Formula	Case	Method	Wiberg bond order between the central In and the leaving Sb	IAO-derived charge of the indium center [e]	IAO charge q(Sb) of the leaving atom [e]	Wiberg index for the partially formed In-O bond
TS1 for aqueous H2O2 oxidation of the In-Sb bond in the InSb cluster InCl2(H2O)-SbH2	3 further explicit waters, etchant at 1 mol/L, multistep oxidation; at this point: In-O forms and 2 H transfers	ωB97M-V/SMD//B3LYP-D4	0.95	0.95	0.10	0.28